amorphous phase of In-Ga-Zn-O with 3:1:2 cation stoichiometry, O atom (neighbours Ga at 1.91 Å (which has 4 O), In at 2.14 Å (5 O), In at 2.14 Å (5 O); 2.58 Å from the defect) at an O vacancy (charge +2; the missing O was bonded to 3 In; nearest metals In at 2.1 Å, In at 2.2 Å, In at 2.6 Å, In at 2.7 Å and Zn at 3.6 Å) | r2SCAN meta-GGA (remark: not checked against measurements; a learned potential made the glass; without the cell's charged background, about 0.2 eV higher per unit of positive charge; with the core hole its sign may differ) | initial-state O 1s core-level binding energy shift relative to the O average in the defect-free film 0.79 eV | O 1s BE shift (initial state only, same atom, defective minus pristine) 0.61 eV